crystal  symmetry  functional  total-energy difference E − E(ordered Pmm2) [meV/atom]
In3Al3P3Sb2As  No. 1  DFT (r2SCAN)  -4.831